{"compound": "TiSi2", "space_group": "Fddd", "system": "randomly placed Ti vacancies, 6.2 per 100 lattice sites, or 19% of the Ti sites, atoms at rest, averaged over directions", "method": "PBEsol + Kubo-Greenwood", "remark": "not checked against measurements", "residual resistivity ρ_0 [micro-ohm cm]": 115, "residual resistivity per unit defect concentration [μΩ cm per % of sites]": 19}
{"compound": "appearance of Cl⁺ from gaseous RuO2Cl2 under electron impact (co-products: RuO2Cl + 2 e⁻)", "method": "B2GP-PLYP-D3(BJ)//ωB97X-D3(BJ)", "remark": "not checked against measurements", "thermochemical threshold at 0 K [eV]": 15.37}
{"compound": "amorphous InGaZnO4 (cooled at 270 K/ps)", "system": "O atom (bonded to 1 In, 1 Ga and 1 Zn; 3.34 Å from the defect) at an O vacancy (charge 0; the missing O was bonded to 2 In and 1 Ga; nearest metals Ga at 1.7 Å, In at 2.0 Å, In at 2.5 Å, Zn at 2.9 Å and In at 3.0 Å)", "method": "LAK on r2SCAN geometries", "remark": "such values missed their lab check; a learned potential made the glass", "¹⁷O QCC (C_Q) [MHz]": 4.04}
{"compound": "adsorbate-free Cu (111) facet", "system": "C atom (bonded to 3 H and C) of intact adsorbed MeCHO, surface concentration Γ = 1.14 nm⁻²", "method": "RPBE ΔSCF on r2SCAN+rVV10 geometries", "remark": "the hole is probably overscreened in this small cell; a charge-transfer final state, so the main line may lie higher", "C 1s binding energy (referenced to the Fermi level, calibrated to one measured line) [eV]": 286.02}
{"compound": "reaction Ti(NH3)* → Ti* + NH3* on N/Ti-terminated TiN(100)", "method": "rev-vdW-DF2", "remark": "this method puts whole depositions too far uphill", "Δ_rE for separately adsorbed species [eV]": 0.24}
{"compound": "amorphous In-Ga-Zn oxide (In:Ga:Zn = 4:2:3)", "system": "O atom (bonded to 2 In, 1 Ga and 1 Zn; 3.40 Å from the defect) at interstitial H (charge -1; as H on metal; nearest metals In at 1.7 Å, In at 2.1 Å, Zn at 2.9 Å, Ga at 3.0 Å and In at 3.1 Å)", "method": "LAK on r2SCAN geometries", "remark": "such values missed their lab check; a learned potential made the glass; usually not the lowest form at this charge", "¹⁷O QCC (C_Q) [MHz]": -2.25}
{"compound": "α-cristobalite SiO2(101) with 4.9 single Si-OH groups per nm²", "system": "reaction O-H* + PO(OMe)3 → O-PO(OMe)2* + MeOH (first ligand exchange), 1.63 nm² simulation cell", "method": "transition-state theory on ωB97M-V//r2SCAN+rVV10 with a CCSD(T) cluster correction", "remark": "r2SCAN+rVV10 missed its lab check on barriers", "common logarithm of the rate constant in s⁻¹ for the adsorbed reactant to cross the barrier at 400 °C": -3.7}
{"compound": "bare monoclinic HfO2(001)", "system": "surface O atom (bonded to H and 2 Hf; donating an H bond to Br; 0.1 Å above the adsorbate-free surface's top heavy atom) beside reacted HBr (split into Br (on Hf) and H (on O)), coverage 0.95 per nm²", "method": "r2SCAN on r2SCAN+rVV10 geometries", "remark": "the surface is metastable, as it has a lower form; other products may be lower", "ground-state Bader charge of O [e]": -1.32, "Q_Bader of O (final state, incl. core-hole charge) [e]": -0.81}
{"compound": "amorphous In-Ga oxide (In:Ga = 1:1)", "system": "O atom (neighbours Ga at 1.88 Å (which has 4 O), In at 2.05 Å (5 O), In at 2.23 Å (6 O); 2.46 Å from the defect) at an O vacancy (charge +1; the missing O was bonded to 1 In and 2 Ga; nearest metals Ga at 1.7 Å, Ga at 2.0 Å, In at 2.3 Å, In at 3.5 Å and In at 3.5 Å)", "method": "DFT-r2SCAN", "remark": "a learned potential made the glass; this form is never the stable one in HSE06", "s-channel spin population in the atom's projector augmented-wave sphere [electrons]": 0.007, "p-projected spin density integrated over the atomic PAW sphere [electrons]": 0.052}
{"compound": "gaseous Nb(OMe)3", "system": "name: trimethoxoniobium", "method": "ωB97M-V//ωB97X-D3(BJ)", "triplet energy relative to the singlet (without ZPE) [eV]": 0.34}
{"compound": "nitrided SiO2 layer on (001)-oriented Si", "system": "O atom (bonded to 2 Si at 1.61 to 1.64 Å with an angle of 152°; 2.0 Å from the defect's centre; 5.5 Å into the amorphous SiO2 from the interface) at a Si dangling bond (backed by three O) with added F (charge 0; 5.6 Å into the amorphous SiO2 from the interface) in a stack", "method": "DFT-HSE06", "remark": "one small model of the interface", "ground-state IAO charge of O [e]": -0.91}
{"compound": "CH3C(CH2)NH2* → CH3C(CH)NH2* + H* on Rh(111)", "method": "harmonic transition-state theory on r2SCAN+rVV10//rev-vdW-DF2", "remark": "the same calculation in rev-vdW-DF2 missed its lab check on barriers; the slab's lower magnetic state isn't used", "log10(k_f/s⁻¹) at 200 °C": 10.7, "log10(k_f/s⁻¹) at 300 °C": 11.1, "log10(k_f/s⁻¹) at 400 °C": 11.4, "common logarithm of the rate constant of the back reaction in s⁻¹ per site, at 300 °C and unit coverages": 7.3, "log10 of the reaction probability per incident gas molecule at 300 °C": 0.0}